Task: estimate the HISS result for a copper dopant on a hafnium site in m-HfO2 (spin magnetic moments of 1 and 2 μB in charge states 0 and -1, respectively, metastable in charge state -1) (remark: the same atoms are lower as another defect; such values missed their lab check).
Answer: energy released on relaxing charge state 0 from the equilibrium geometry of charge state -1 to its own 1.24 eV, Huang–Rhys factor for lattice relaxation after the charge-state change -1 → 0, evaluated in charge state 0 26, ħω_eff, charge state q = 0, along the 0/-1 configuration coordinate 42 meV, energy released on relaxing charge state -1 from the equilibrium geometry of charge state 0 to its own 1.32 eV, Huang–Rhys factor for lattice relaxation after the charge-state change 0 → -1, evaluated in charge state -1 30 and ħω_eff, charge state q = -1, along the 0/-1 configuration coordinate 39 meV

Task: estimate the HISS result for P on O's site in α-quartz SiO2 (space group P3221) (net spin 1 μB at charge +4 and 0 μB at charge +3, in a metastable form at charge +4) (remark: it has rearranged away from the named sites; one charge is never the lowest (negative U); an unsure charge correction; such values missed their lab check).
Answer: energy released on relaxing charge state +4 from the equilibrium geometry of charge state +3 to its own 2.40 eV and energy released on relaxing charge state +3 from the equilibrium geometry of charge state +4 to its own 2.85 eV

Task: estimate the HISS result for the vacancy–lithium complex (Vac_Si–Li_i) in Si (N↑ − N↓ equivalent to 2 μB at q = +1 and 3 μB at q = 0) (remark: the spin is unsure; such values missed their lab check).
Answer: energy released on relaxing charge state +1 from the equilibrium geometry of charge state 0 to its own 0.16 eV, Huang–Rhys factor for lattice relaxation after the charge-state change 0 → +1, evaluated in charge state +1 8.5, ħω_eff, charge state q = +1, along the +1/0 configuration coordinate 18 meV, energy released on relaxing charge state 0 from the equilibrium geometry of charge state +1 to its own 0.17 eV, Huang–Rhys factor for lattice relaxation after the charge-state change +1 → 0, evaluated in charge state 0 7.5 and ħω_eff, charge state q = 0, along the +1/0 configuration coordinate 22 meV

Q: What does HISS give for an oxygen dopant on a nitrogen site in beta-Si3N4 (N site type: 3 × Si at mean 1.74 Å, spin polarization 1 μB at q = -2 and 0 μB at q = -3, metastable minimum used for q = -2) (remark: it has rearranged away from the named sites; one charge is never the lowest (negative U); such values missed their lab check)?
A: The energy released on relaxing charge state -2 from the equilibrium geometry of charge state -3 to its own is 1.02 eV, the Huang–Rhys factor for lattice relaxation after the charge-state change -3 → -2, evaluated in charge state -2 is 16, the ħω_eff, charge state q = -2, along the -2/-3 configuration coordinate is 55 meV, the energy released on relaxing charge state -3 from the equilibrium geometry of charge state -2 to its own is 1.03 eV, the Huang–Rhys factor for lattice relaxation after the charge-state change -2 → -3, evaluated in charge state -3 is 16 and the ħω_eff, charge state q = -3, along the -2/-3 configuration coordinate is 59 meV.

Task: estimate the DD-r2SCAN result for a gallium-vacancy complex (Ga_Ge–Vac_Ge) in Ge (N↑ − N↓ equivalent to 0 μB at q = -1 and 1 μB at q = -2) (remark: the spin is unsure; depends on the cell's size; such values missed their lab check).
Answer: energy released on relaxing charge state -1 from the equilibrium geometry of charge state -2 to its own 0.02 eV, Huang–Rhys factor for lattice relaxation after the charge-state change -2 → -1, evaluated in charge state -1 1.7, ħω_eff, charge state q = -1, along the -1/-2 configuration coordinate 12 meV, energy released on relaxing charge state -2 from the equilibrium geometry of charge state -1 to its own 0.02 eV, Huang–Rhys factor for lattice relaxation after the charge-state change -1 → -2, evaluated in charge state -2 1.8 and ħω_eff, charge state q = -2, along the -1/-2 configuration coordinate 12 meV

Q: What does r2SCAN give for N on O's site next to a vacancy of O in InGaZnO4 (space group P2/m) (with its cations ordered, on the O site with 2 Ga + 2 Zn neighbours at a mean 2.03 Å and the O site with 3 In + 1 Zn neighbours at a mean 2.12 Å, net spin 0 μB at charge +3 and 1 μB at charge +2) (remark: one charge is never the lowest (negative U); a lower electronic state was found; the pair isn't bound at some charges; an unsure charge correction; one charge would lose its carrier to a band; such values missed their lab check)?
A: The energy released on relaxing charge state +3 from the equilibrium geometry of charge state +2 to its own is 0.94 eV.

Task: estimate the HSE06 result for the cadmium–vacancy complex (Cd_Ga–Vac_N) in Ga1 N1 (N↑ − N↓ equivalent to 0 μB at q = +2 and 1 μB at q = +1) (remark: one charge is never the lowest (negative U); such values missed their lab check).
Answer: energy released on relaxing charge state +2 from the equilibrium geometry of charge state +1 to its own 0.79 eV, Huang–Rhys factor for lattice relaxation after the charge-state change +1 → +2, evaluated in charge state +2 42, ħω_eff, charge state q = +2, along the +2/+1 configuration coordinate 16 meV, energy released on relaxing charge state +1 from the equilibrium geometry of charge state +2 to its own 0.93 eV, Huang–Rhys factor for lattice relaxation after the charge-state change +2 → +1, evaluated in charge state +1 44 and ħω_eff, charge state q = +1, along the +2/+1 configuration coordinate 18 meV

Task: estimate the HSE06 result for Be on C's site in 4H-SiC (space group P63mc) (on the quasi-cubic site of C, net spin 0 μB at charge +4 and 1 μB at charge +3) (remark: it has rearranged away from the named sites; an unsure charge correction; such values missed their lab check).
Answer: energy released on relaxing charge state +4 from the equilibrium geometry of charge state +3 to its own 0.57 eV, Huang–Rhys factor for lattice relaxation after the charge-state change +3 → +4, evaluated in charge state +4 12, ħω_eff, charge state q = +4, along the +4/+3 configuration coordinate 42 meV, energy released on relaxing charge state +3 from the equilibrium geometry of charge state +4 to its own 0.50 eV, Huang–Rhys factor for lattice relaxation after the charge-state change +4 → +3, evaluated in charge state +3 11 and ħω_eff, charge state q = +3, along the +4/+3 configuration coordinate 42 meV